Calculated properties

We ran harmonic transition-state theory on rev-vdW-DF2 on the reaction SiN(C(CH3)(NCH3))(CH3)* → Me-amd* + Si* on Ru(10-11) (Me-amd: N,N'-dimethylacetamidinate) (remark: this method missed its lab check on barriers) and found that its 200 °C forward rate constant, log10(k/s⁻¹) is 6.2, its 300 °C forward rate constant, log10(k/s⁻¹) is 7.5, its 400 °C forward rate constant, log10(k/s⁻¹) is 8.5 and its log10 k$_{b}$ (s⁻¹ per site, unit coverages) at 300 °C is 3.9.
We ran harmonic transition-state theory on r2SCAN+rVV10//rev-vdW-DF2 on the surface reaction AlCl_ad → Al_ad + Cl_ad on the Al termination of Al$_{3}$Ta(110) (remark: the same calculation in rev-vdW-DF2 missed its lab check on barriers; the saddle is mainly another motion than the bond's breaking) and found that its 200 °C forward rate constant, log10(k/s⁻¹) is 10.2, its 300 °C forward rate constant, log10(k/s⁻¹) is 10.6, its 400 °C forward rate constant, log10(k/s⁻¹) is 10.9, its log10 k$_{b}$ (s⁻¹ per site, unit coverages) at 300 °C is 8.6 and its log10 of the probability of reaction per surface impingement from the gas at 300 °C is 0.0.
When the dissociation step *RhCl(PF$_{3}$) → *RhCl + *PF$_{3}$ on the (211) facet of Rh is calculated with harmonic transition-state theory on rev-vdW-DF2 (remark: this method missed its lab check on barriers), the 200 °C forward rate constant, log10(k/s⁻¹) is 9.4, the 300 °C forward rate constant, log10(k/s⁻¹) is 9.9, the 400 °C forward rate constant, log10(k/s⁻¹) is 10.2 and the log10 k$_{b}$ (s⁻¹ per site, unit coverages) at 300 °C is 8.2.
When CHOH(a) → HCO(a) + H(a) on the Mo(111) facet is calculated with harmonic transition-state theory on rev-vdW-DF2 (remark: this method missed its lab check on barriers), the 200 °C forward rate constant, log10(k/s⁻¹) is 11.0, the 300 °C forward rate constant, log10(k/s⁻¹) is 11.4, the 400 °C forward rate constant, log10(k/s⁻¹) is 11.7 and the log10 k$_{b}$ (s⁻¹ per site, unit coverages) at 300 °C is 2.4.
When Ir(CO)$_{3}$* → Ir(CO)$_{2}$* + CO* on Al/Ir-terminated IrAl(110) is calculated with harmonic transition-state theory on rev-vdW-DF2 (remark: this method missed its lab check on barriers), the 200 °C forward rate constant, log10(k/s⁻¹) is 11.4, the 300 °C forward rate constant, log10(k/s⁻¹) is 11.6, the 400 °C forward rate constant, log10(k/s⁻¹) is 11.8 and the log10 k$_{b}$ (s⁻¹ per site, unit coverages) at 300 °C is 6.5.
When the reaction Si2Cl6* → 2 SiCl3* on Si-terminated tetragonal MoSi2(112) is calculated with harmonic transition-state theory on optB88-vdW//rev-vdW-DF2 (remark: the same calculation in rev-vdW-DF2 missed its lab check on barriers; the path may rise further; only an estimate, as no saddle converged), the 200 °C forward rate constant, log10(k/s⁻¹) is 6.9, the 300 °C forward rate constant, log10(k/s⁻¹) is 7.8, the 400 °C forward rate constant, log10(k/s⁻¹) is 8.5, the log10 k$_{b}$ (s⁻¹ per site, unit coverages) at 300 °C is -7.0 and the log10 of the probability of reaction per surface impingement from the gas at 300 °C is -3.2.
When CHCHCHCCHO(a) → CCHCHCCHO(a) + H(a) on the Ir(111) facet is calculated with harmonic transition-state theory on RPBE//rev-vdW-DF2, the 200 °C forward rate constant, log10(k/s⁻¹) is 9.0, the 300 °C forward rate constant, log10(k/s⁻¹) is 9.8, the 400 °C forward rate constant, log10(k/s⁻¹) is 10.4 and the log10 k$_{b}$ (s⁻¹ per site, unit coverages) at 300 °C is 9.0.